C8H14B2F8N2 (space group P21/c) by r2SCAN+rVV10 shifted to the HSE06 gap → direct absorption onset at α = 1 μm⁻¹ 4.59 eV, theoretical energy difference ΔE (absorption onset minus band gap) 0.00 eV, direct absorption onset at α = 10 μm⁻¹ 4.62 eV, α_dir(589 nm) 0.00 per μm, ideal solar cell efficiency for a 0.5 μm thick absorber with direct absorption only 0.0 %
RbCa2CeCl8 (space group P2/m) by r2SCAN+U shifted to the HSE06 gap → direct absorption onset at α = 1 μm⁻¹ 6.40 eV, theoretical energy difference ΔE (absorption onset minus band gap) 1.54 eV, direct absorption onset at α = 10 μm⁻¹ 7.95 eV, α_dir(589 nm) 0.00 per μm, ideal solar cell efficiency for a 0.5 μm thick absorber with direct absorption only 0.0 %
Na3H2F (space group P-3m1) by r2SCAN shifted to the HSE06 gap → direct absorption onset at α = 1 μm⁻¹ 5.93 eV, theoretical energy difference ΔE (absorption onset minus band gap) 1.13 eV, direct absorption onset at α = 10 μm⁻¹ 6.09 eV, α_dir(589 nm) 0.00 per μm, ideal solar cell efficiency for a 0.5 μm thick absorber with direct absorption only 0.0 %
K3NiF6 (space group I4/m) by r2SCAN+U shifted to the HSE06 gap → direct absorption onset at α = 1 μm⁻¹ 4.48 eV, theoretical energy difference ΔE (absorption onset minus band gap) 1.18 eV, direct absorption onset at α = 10 μm⁻¹ 5.42 eV, α_dir(589 nm) 0.00 per μm, ideal solar cell efficiency for a 0.5 μm thick absorber with direct absorption only 0.4 %
C12H18Cd3N12O2S4 (space group P-1) by r2SCAN+rVV10 shifted to the HSE06 gap → direct absorption onset at α = 1 μm⁻¹ 4.72 eV, theoretical energy difference ΔE (absorption onset minus band gap) 0.07 eV, direct absorption onset at α = 10 μm⁻¹ 5.14 eV, α_dir(589 nm) 0.00 per μm, ideal solar cell efficiency for a 0.5 μm thick absorber with direct absorption only 0.0 %
CrSnO(BO3) (space group Pnma) by r2SCAN+U shifted to the HSE06 gap → direct absorption onset at α = 1 μm⁻¹ 3.75 eV, theoretical energy difference ΔE (absorption onset minus band gap) 0.44 eV, direct absorption onset at α = 10 μm⁻¹ 4.20 eV, α_dir(589 nm) 0.00 per μm, ideal solar cell efficiency for a 0.5 μm thick absorber with direct absorption only 0.8 %
Cs3Ca2I2Cl5 (space group I4/mmm) by r2SCAN shifted to the HSE06 gap + SOC → direct absorption onset at α = 1 μm⁻¹ 5.51 eV, theoretical energy difference ΔE (absorption onset minus band gap) 0.21 eV, direct absorption onset at α = 10 μm⁻¹ 5.99 eV, α_dir(589 nm) 0.00 per μm, ideal solar cell efficiency for a 0.5 μm thick absorber with direct absorption only 0.0 %
K4ThMo4O16 (space group I41/a) by r2SCAN shifted to the HSE06 gap → direct absorption onset at α = 1 μm⁻¹ 5.64 eV, theoretical energy difference ΔE (absorption onset minus band gap) 0.09 eV, direct absorption onset at α = 10 μm⁻¹ 5.77 eV, α_dir(589 nm) 0.00 per μm, ideal solar cell efficiency for a 0.5 μm thick absorber with direct absorption only 0.0 %